compound, space group, method, calculated band gap [eV], experiment
monoclinic CaTh₂I₆, C2/m, HSE06, 0.81, -
orthorhombic LaSnBr₅, Amm2, HSE06, 3.05, -
monoclinic K₂CoGaO₄, C2, r2SCAN+U, 1.69, -
CsBSe3, P21/c, HSE06, 2.64, -
NiO(OH), Cmc21, HSE06, 2.13, "NiO(OH) (phase not stated): optical gap 1.75 eV (approximate, n-type, charged electrode material, optical absorption)"
hexagonal TiVSb, P6₃/mmc, r²SCAN, 0.00, -
tetragonal Ba₂BiO, I4/mcm, PBE, 0.00, -
orthorhombic Cs₂LiYBi₂, Pmc2₁, HSE06, 1.44, -
monoclinic La₂NiH₆, P2₁/m, HSE06, 1.36, -
orthorhombic TlAuS, Pmma, HSE06, 0.23, -
rhombohedral Ra₂LaBiO₆, R3, r2SCANh, 3.05, -
monoclinic Rb₂NaLuBr₆, P2₁/c, HSE06, 5.58, -
cubic Ba₂BiScO₆, Fm-3m, PBE, 1.65, -
trigonal BC₄N, P3m1, HSE06, 4.18, -
Cu2AlBS4, I-4, DD-r2SCANH with spin-orbit coupling, 3.15, -
monoclinic Fe₃CrO₆, Pc, HSE06, 3.24, -